First-principles data

hydroxylated (101) face of α-cristobalite SiO2 with 4.9 OH nm⁻² present as single silanols, band of the antisymmetric C-H stretch of CH3 bonded to O (2 modes per cell) at the reacting site after the step O-H* + Hf(MeCp)2Me(OMe) → O-Hf(MeCp)Me(OMe)* + MeCpH, 1.6 nm² cell by rev-vdW-DF2 (remark: not checked against measurements; the product may have lower forms) -> infrared intensity per cell for polarization perpendicular to the surface 15 km/mol